| Crystal | Space group | Case | Theory | Remark | Ballistic conductance per width [G₀/nm] | Ballistic conductance per cross-sectional area [×10¹⁵ S/m²] | Ratio to the bulk's ballistic conductance per area | Ratio to the bulk's conductivity (at the same constant relaxation time) | Ratio to the clean film's ballistic conductance (along the same crystal direction) |
|---|---|---|---|---|---|---|---|---|---|
| Cu | Fm-3m | free-standing (111) slab, 1.24 nm thick,, 6 layers of atoms, upper face decorated with ordered oxygen adatoms (9 nm⁻²), J ∥ [1-21], T = 300 K | PBEsol on rescaled r2SCAN geometries | not checked against measurements; functionals differ widely on its moments | 13.4 | 0.841 | 0.740 | 0.512 | 0.740 |